Calculated properties

r²SCAN gives H trapped at a vacancy of Si in RuSi (space group Pm-3m) (H next to 2 Ru and 2 Si) a closest H-Ru contact of 1.76 Å, a closest H-Si contact of 2.28 Å and a H–vacancy distance (vacancy on the nearest ideal Si site) of 1.08 Å.

r²SCAN gives interstitial H at the Σ9 (221)[1-10] symmetric tilt grain boundary in CsCl-type RuAl (3.75 solute atoms per nm²) a min. H-Ru interatomic distance, d_min of 1.77 Å, a min. H-Al interatomic distance, d_min of 2.01 Å, a Bader charge of the H solute of -0.37 e and a segregation-induced normal expansion of the grain boundary, relative to the undecorated boundary of 0.11 Å.

r²SCAN gives migration of the H interstitial in RuTi (space group Pm-3m) (highest saddle point along the three-dimensional migration path, H adjacent to 1 Ru and 2 Ti) a closest H-Ru contact of 1.68 Å, a closest H-Ti contact of 1.78 Å, a H offset from the nearest ideal Ti position of 1.62 Å and a jump length λ of the hydrogen atom of 1.59 Å.

r²SCAN gives interstitial-site H at the 70° asymmetric boundary joining (10 -6 -4 1) and (8 -6 -2 -9) grain surfaces in Ru (hcp) (site 1 of 112, sorted from most to least stable with an ML potential, 0.99 solute atoms nm⁻²) a min. H-Ru interatomic distance, d_min of 1.86 Å, a Bader charge of the H solute of -0.25 e and a H solute Voronoi volume of 10.4 Å^3.